First-principles data

- Nd11Mn4In9 (Cmmm): PBE enthalpy of formation -0.3 eV per atom